Computed values

- Ru3WNbV in No. 99, ε_biax = +0.8% in the (001) plane: r2SCAN length of lattice vector a 2.941 angstrom, c lattice constant 10.29 angstrom, theoretical density 11.77 g cm⁻³, mean nearest-neighbour (NN) spacing 2.621 angstrom, minimum first-shell distance around Ru 2.503 angstrom, distance from ruthenium to the furthest atom in its first coordination sphere 2.941 angstrom
- Al2SeS in No. 11: rev-vdW-DF2 bulk modulus 31 GPa
- Al2Zn3S5Se in No. 146: PBEsol E_f -0.90 eV/atom
- CoIr6Si7 in No. 123: MACE-MPA-0 (machine-learned potential) volume per atom 12.9 Å^3/atom